{"formula": "(11-20) ordered Ge0.75Si0.25 surface", "sg": "P3m1", "case": "6.0 Å film, hydrogen-capped", "xc": "DFT-r2SCAN", "CBM depth below vacuum [eV]": 3.02}
{"formula": "(11-20) BGaP2 surface", "sg": "R3m", "case": "5.3 Å film", "xc": "DFT-PBEsol", "WF [eV]": 5.18}